CH2CHCH adsorbed on Si-terminated t-WSi2(112) by RPBE//rev-vdW-DF2 (remark: the same calculation in rev-vdW-DF2 missed its lab check) => ΔEf [CH4(g)/H2(g) reference] 3.30 eV
methylated amorphous SiO2 with 2.8 × 10¹⁴ Si-CH3/cm² and 1.4 × 10¹⁴ OH/cm² (SiOCH model), dicarbonyl(cyclopentadienyl)(ethyl)ruthenium adsorbed on a full inhibitor layer of (dimethylamino)trimethylsilane (bound by SiMe3(NMe2) + H* → SiC3H9* + C2H7N; 0.7 per nm²), 1.45 nm² cell by r²SCAN+rVV10 (remark: not checked against measurements; one patch of a glass that a learned potential made; the slab may have a lower form) => molecular adsorption energy (negative if bound) -0.62 eV
cubic Li2AgSn (F-43m), r2SCAN structure by PBEsol + Boltzmann transport with a constant relaxation time (remark: the same calculation in r2SCAN missed its lab check on Hall coefficients for a constant mean free path) => ordinary Hall coefficient R0 in the weak-field limit at 295 K (negative for electron-like carriers) 2.16 ×10⁻¹⁰ m³/C
gas-phase electron-impact dissociative ionization NbOCl + e⁻ → Cl⁺ + NbO + 2e⁻ by B2GP-PLYP-D3(BJ)//ωB97X-D3(BJ) (remark: not checked against measurements) => minimum energy thermochemically required for the reaction at 0 K 17.39 eV
clean Si(001)-2×1, reaction BH3(g) → BH2* + H* (dissociative adsorption) at the two atoms of one dimer (bare Si and bare Si), 2.36 nm² cell by HSE06-D3(BJ)//r²SCAN+rVV10 (remark: r2SCAN+rVV10 missed its lab check on barriers) => Ea from the adsorbed state 0.08 eV, transition state energy with respect to the isolated reactants -2.06 eV, activation energy of the reverse reaction 0.02 eV
bcc Mo(110) / 4 atomic planes of fcc Ir(111) / bcc Mo(110) junction, listed from the bottom up, matched at 14:15:14 surface cells, strained by up to 1.5%, each crystal's close-packed rows turned from the last one's by 11° then 11° by r²SCAN (remark: an idealized interface) => interplanar spacing across the interface between the lower Mo and the Ir 2.28 Å, shortest Mo-Ir nearest-neighbor distance between the lower Mo slab and the Ir 2.48 Å
aluminum-doped tetragonal HfO2 (space group P42/nmc) with Al on 6.25% of its cation sites and compensating vacancies on 1.56% of its O sites, clamped to the polar phase's (111) plane at +2% biaxial strain, in its own lowest orientation, one quasi-random Hf30Al2O63 cell by r²SCAN+rVV10 (remark: the tetragonal cell is distorted, and is tetragonal only on average) => effective coordination number of Al 4.4, mean bond length of aluminum atoms 1.833 Å, effective coordination number of Hf 6.3, mean bond length of hafnium atoms 2.126 Å, effective coordination number of O 3.1, mean bond length of oxygen atoms 2.103 Å
uncovered Rh(111) surface, reaction F* + BF2* → BF3 (ligand's removal by a reducing agent's fragment; following BF3 → BF2* + F*; the grafted B is bonded to two Rh of the surface), 0.99 nm² cell by rev-vdW-DF2//r²SCAN+rVV10 (remark: not checked against measurements; its electronic state is in doubt; r2SCAN+rVV10's magnetism here may be an artefact) => E_act 0.08 eV, reverse reaction barrier relative to the adsorbed product state 1.04 eV, maximum uphill energy along the full pathway through desorption, from any state to any later one 0.18 eV
reaction Ru(CH3C(O)CC(CH3)O)(acac)(CO)2* → Ru(acac)(CO)2* + CH3C(O)CC(CH3)O* on Al-terminated RuAl(100), acac: acetylacetonate by r²SCAN+rVV10//rev-vdW-DF2 (remark: this method puts whole depositions too far uphill; a bond is so stretched that an adsorbate may be little more than its pieces) => reaction energy relative to isolated adsorbed species, without coadsorbate interactions -1.19 eV
lanthanum-doped tetragonal Hf0.5Zr0.5O2 (space group P42/nmc) with La on 12.5% of its cation sites and compensating vacancies on 3.12% of its O sites, clamped to the polar phase's (111) plane at 0% biaxial strain, in its own lowest orientation, one quasi-random Hf14Zr14La4O62 cell by PBEsol (remark: the same calculation in r2SCAN+rVV10 missed its lab check; the tetragonal cell is distorted, and is tetragonal only on average) => orientationally averaged static dielectric constant, clamped cell 34.4, static εzz at fixed strain, z along the film normal and the fourfold axis at about 55° to z 29.5, smallest principal component of the clamped static dielectric tensor 28.2, ε2^S (static, ε1^S ≤ ε2^S ≤ ε3^S, principal values) 33.1, maximum principal value of the clamped static dielectric tensor (constant strain) 41.8
amorphous InGaZnO4 of low density (4.75 g/cm³), O atom (neighbours Ga at 1.85 Å (which has 4 O), Ga at 1.85 Å (4 O), Zn at 2.01 Å (3 O); 2.92 Å from the defect) at interstitial H (charge -1; as H on metal; nearest metals Zn at 1.7 Å, In at 2.2 Å, In at 2.2 Å, Ga at 2.9 Å and In at 3.3 Å) by r²SCAN ΔSCF (remark: not checked against measurements; a learned potential made the glass; usually not the lowest form at this charge; includes a lasting rearrangement of the glass; without the cell's charged background, about 0.2 eV higher per unit of positive charge) => core-electron binding energy shift ΔCEBE of O 1s from the O mean in the defect-free film -0.08 eV
bare Co(0001) versus amorphous SiO2 with 4.1 OH per nm², initial uptake of Hf(NO3)4 with no inhibitor, precursor at 10 Pa by transition-state theory on optB88-vdW//r²SCAN+rVV10 (no better than guessing on published processes) (remark: r2SCAN+rVV10 missed its lab check on sticking probabilities; first steps on ideal surfaces, not a film's selectivity; one patch of a glass that a learned potential made; the limits are for a further step that takes 1 s or no time; the slab has a lower form; this approach missed its lab check on selectivity; uptake on Co(0001) may be too high) => minimum log10 ratio of the uptake rate on Co(0001) to that on SiO2 at 150 °C 0.0, upper limit of log10(R_Co(0001)/R_SiO2) for uptake at 150 °C 1.5